DFT results

* reaction W((CH3)3CN)(N(CH3)2)2* → W((CH3)3CN)(N(CH3)2)* + N(CH3)2* on W(110): r2SCAN+rVV10//rev-vdW-DF2 (remark: the same calculation in rev-vdW-DF2 missed its lab check) Ea from the adsorbed reactant 1.09 eV
* the reaction cyclo[CH(SiCl2)CHCHCHCH]* → (Cp)* + SiCl2* on Si-terminated C49-TiSi2(021) (axes a < c < b): r2SCAN+rVV10//rev-vdW-DF2 (remark: the same calculation in rev-vdW-DF2 missed its lab check) Ea from the adsorbed reactant 0.74 eV